{"formula": "BaPd₄B", "sg": "Pnma, orthorhombic", "case": "r2SCAN-relaxed structure, b < a < c", "xc": "PBEsol + Boltzmann transport with a constant mean free path", "remark": "the same calculation in r2SCAN missed its lab check; the mean Hall coefficient's sign depends on the scattering that is assumed; so anisotropic that a polycrystal's value can lie far from the mean", "low-field Hall coefficient R_0 for H ∥ a at T = 295 K [×10⁻¹⁰ m³/C]": 13.8, "ordinary Hall effect (OHE) coefficient in a weak b-axis magnetic field at 295 K (negative for electrons) [×10⁻¹⁰ m³/C]": -2.49, "ordinary part of the weak-field Hall coefficient at 295 K for H//c (R_H < 0 if electron-like) [×10⁻¹⁰ m³/C]": -7.41, "orientation-averaged normal Hall coefficient at 295 K (low field, negative for n-type conduction) [×10⁻¹⁰ m³/C]": 1.29}
{"formula": "CaPd₃O₄", "sg": "Pm3̄n, cubic", "case": "DFT-r2SCAN optimised crystal structure", "xc": "LAK + Boltzmann transport with a constant mean free path", "remark": "the same calculation in r2SCAN missed its lab check; it has a gap, or nearly one, in some functional, so may be no metal", "ordinary Hall effect (OHE) coefficient at 295 K (weak field, negative for electrons) [×10⁻¹⁰ m³/C]": 22.1}
{"formula": "CaCu₅", "sg": "P6/mmm, hexagonal", "case": "DFT-r2SCAN optimised crystal structure", "xc": "PBEsol + Boltzmann transport with a constant mean free path", "remark": "the same calculation in r2SCAN missed its lab check", "low-field Hall coefficient R_0 for H ∥ a at T = 295 K [×10⁻¹⁰ m³/C]": -0.739, "ordinary part of the weak-field Hall coefficient at 295 K for H//c (R_H < 0 if electron-like) [×10⁻¹⁰ m³/C]": -2.39, "orientation-averaged normal Hall coefficient at 295 K (low field, negative for n-type conduction) [×10⁻¹⁰ m³/C]": -1.29}
{"formula": "Ba", "sg": "Cmcm, orthorhombic", "case": "r2SCAN-relaxed structure, a < c < b", "xc": "PBEsol + Boltzmann transport with a constant relaxation time", "remark": "the same calculation in r2SCAN missed its lab check on Hall coefficients for a constant mean free path; the structure isn't fully relaxed; the lattice has imaginary phonons at 295 K in one or more functionals", "low-field Hall coefficient R_0 for H ∥ a at T = 295 K [×10⁻¹⁰ m³/C]": 6.26, "ordinary Hall effect (OHE) coefficient in a weak b-axis magnetic field at 295 K (negative for electrons) [×10⁻¹⁰ m³/C]": 11.4, "ordinary part of the weak-field Hall coefficient at 295 K for H//c (R_H < 0 if electron-like) [×10⁻¹⁰ m³/C]": 36.9, "orientation-averaged normal Hall coefficient at 295 K (low field, negative for n-type conduction) [×10⁻¹⁰ m³/C]": 18.2}